Formula	Space group	Case	Functional	Remark	Result
Gd2O4Zn	C2/m	lithium-for-zinc substitution, 1 of 4 replaced	SevenNet-0 (machine-learned potential)	-	substitution energy -0.46 eV
InBi4Te7	P-3m1	neutral Te-on-Bi antisite (site 1 of 2), 36-atom cell	r²SCAN+D3(BJ)	-	average displacement of first-nearest-neighbor atoms away from the defect site -0.033 Å; max. displacement of host atoms 0.130 Å
FeB4	Pnnm	-	rev-vdW-DF2	-	DOS near EF (about ±0.4 eV) 0.358 states/eV per atom
NiTi2O5	Cmcm	-	LDA+U	-	net magnetic moment μ 0.25 μ_B/atom
In5As2Sb3	Cm	(010) surface, 6.7 Å film	HSE06	doubtful: it includes the strain energy of another functional's geometry	surface energy 0.48 J m-2
MoSTe3W	P2_1/m	2D form, 1L nanosheet	HSEsol	doubtful	EA 3.95 eV
GeTe2Y3	Immm	(100)-oriented surface, d_slab = 4.2 Å	LDA	-	workfunction 3.56 eV
AsMgSe3	R-3	-	CAM-B3LYP	-	median optical transition energy E_med 8.921 eV
Mg2Pb3S4Se	R-3m	(11-20) surface, 8.0 Å film	PBEsol	doubtful: the cells may differ in a second way, such as a distortion that only some of them made, so their differences needn't come from the stated change	calculated band gap Eg 1.61 eV
MgO4V2	Imma	antimony-for-magnesium substitution, 1 of 4 replaced	HISS	-	total spin magnetic moment of the cell 17 μ_B; max. atomic spin moment ms 1.869 μ_B
MgSnFeF6	C2	-	HSE06	-	formation energy from the elements -2.81 eV atom⁻¹
CuMg2Sc	P4mm	neutral vacant copper site, supercell size: 32 atoms	HSE06	-	DOS near EF (about ±0.4 eV) 0.463 states/eV per atom